crystal  symmetry  theory  result
monoclinic KTl2LaCl6 (potassium thallium lanthanum chloride)  P2_1/c  r2SCAN+rVV10  electrons per atom (filled shells, La 4f) 0.2; band centre from the valence band top (filled shells, La 4f) -1.31 eV; electrons per atom (filled shells, Cl 3p) 5.5; band centre from the valence band top (filled shells, Cl 3p) -1.59 eV
FeB2O4  P-1  r2SCAN+U  bulk over shear modulus 2.02; longitudinal sound speed 8.43 km/s; transverse sound speed 4.60 km/s; mean sound speed 5.14 km/s; Debye temperature 761 K; minimum lattice thermal conductivity 2.4 W/(m K)
monoclinic Sr2AgSi2 (strontium silver silicide)  C2/m  r²SCAN  elastic constant (C46) -6.4 GPa
monoclinic Sc2(CN2)3  C2/m  r²SCAN  energy above hull 66 meV/atom; cohesive energy 6.22 eV/atom; density 2.90 g/cm³
tetragonal intermetallic NbNi15Cu4  P4/mmm  r²SCAN  field gradient Vzz (Nb) -0.32 ×10²¹ V/m²; field gradient's asymmetry (Nb) 0.00; quadrupole coupling size (Nb) 2.44 MHz; highest NQR line (Nb) 0.406 MHz
Mg3Pd4Pt3P2  Cmmm  r²SCAN  colour CIELAB (L*) 82; colour CIELAB (a*) 2; colour CIELAB (b*) 4; colour CIELAB (C*) 4
C12H19Cl3O2  P21  r2SCAN+rVV10  energy above hull 145 meV/atom; cohesive energy 4.34 eV/atom; density 1.46 g/cm³
monoclinic K2ReI6 (potassium rhenium iodide)  P2_1/c  r2SCAN+rVV10  elastic constant (C44) 9.5 GPa; elastic constant (C55) 8.5 GPa; elastic constant (C66) 4.5 GPa; elastic constant (C15) 1.2 GPa; elastic constant (C25) 0.6 GPa; elastic constant (C35) -1.4 GPa
monoclinic LuPS4  P2_1/c  r2SCAN+rVV10 shifted to the HSE06 gap  refractive index at 589 nm (nearly perpendicular to the bc plane) 2.32; refractive index at 589 nm (along b) 2.40; refractive index at 589 nm (at 5° from c) 2.49
tetragonal intermetallic MgTiPd  P4/nmm  r²SCAN  electrons per atom (filled shells, Ti 3d) 2.9; band centre from the Fermi level (filled shells, Ti 3d) -1.38 eV; electrons per atom (filled shells, Pd 4d) 9.4; band centre from the Fermi level (filled shells, Pd 4d) -3.67 eV
monoclinic Cu3Ti(PO4)4  Pm  r²SCAN  elastic constant (C46) 9.2 GPa
rhombohedral intermetallic Ta3V3Ir2  R32  r²SCAN  mean Bader charge (Ta) 0.75 e; mean Bader charge (V) 0.84 e; mean Bader charge (Ir) -2.37 e
RbBS2  R-3c  r2SCAN+rVV10  mean Bader charge (Rb) 0.83 e; mean Bader charge (B) 1.77 e; mean Bader charge (S) -1.30 e
cubic intermetallic Y2PdAg  Fm-3m  r²SCAN  formation energy -0.59 eV per atom
hexagonal Zr6VSb2 (zirconium vanadium antimonide)  P-62m  r²SCAN  plasma frequency 1.62 eV; rms Fermi velocity 1.67 ×10⁵ m/s; resistivity times mean free path 35.0 ×10⁻¹⁶ Ω m²; lowest plasma frequency 1.51 eV; highest plasma frequency 1.82 eV; resistivity times mean free path along best axis 29.5 ×10⁻¹⁶ Ω m²
tetragonal YRuGe (yttrium ruthenium germanide)  I4/mmm  r²SCAN  resistivity times mean free path along worst axis 62.3 ×10⁻¹⁶ Ω m²